Task: estimate the PBE-D3(BJ) result for the AlPO4 cancrinite framework at a temperature of 350 K and a pressure of 5 bar.
Answer: energy with respect to the quartz polymorph 10.4 kJ/mol per T

Q: What does PBE-D3(BJ) give for FER-SiO2 at T = 290 K, p = 2 bar?
A: The energy with respect to the quartz polymorph is 10.3 kJ/mol per T.

Task: estimate the PBE-D3(BJ) result for zeolitic BPO4 (framework code ATS, P = 2 bar, T = 470 K).
Answer: energy with respect to the quartz polymorph 2.84 kJ/mol per T